Computed values

According to r²SCAN+rVV10, wurtzite Al0.75Sc0.25N with La on 8.33% of the cation sites ((0001) film at -2% biaxial strain, one quasi-random Al32Sc12La4N48 cell, uniform polarization reversal through the layered hexagonal structure) has a volume per cation site at the transition state of 22.62 Å³, a ratio of lattice constants c/a at the transition state of 1.556 and a theoretical energy gap (at the transition state) of 1.95 eV.
At the r²SCAN+rVV10 level, polar orthorhombic (Pca21) HfO$_{2}$ with Mg on 3.12% of the cation sites and compensating vacancies on 1.56% of the O sites ((001) film at +1% biaxial strain, one quasi-random Hf31MgO63 cell) shows a cell volume normalised by the number of cation sites of 33.57 Å³, an avg. polar displacement of anions vs. ideal fluorite lattice sites of 0.265 angstrom and a half the trace of the in-plane stress tensor (tensile positive) of 4.5 GPa.
According to r²SCAN+rVV10, wurtzite Al0.75Sc0.25N with La on 8.33% of the cation sites (stress-free, one quasi-random Al32Sc12La4N48 cell, lowest unconstrained path found for polarization reversal in 48 formula units) has a volume per cation site at the transition state of 24.24 Å³, a ratio of lattice constants c/a at the transition state of 1.541 and a theoretical energy gap (at the transition state) of 2.68 eV.
According to r²SCAN+rVV10, polar orthorhombic (Pca21) ZrO$_{2}$ with Mg on 3.12% of the cation sites and compensating vacancies on 1.56% of the O sites ((111) film at -3% biaxial strain, one quasi-random Zr31MgO63 cell, uniform polarization reversal with the polar and spacer layers swapping roles) has a volume per cation site at the transition state of 33.15 Å³ and a theoretical energy gap (at the transition state) of 4.07 eV.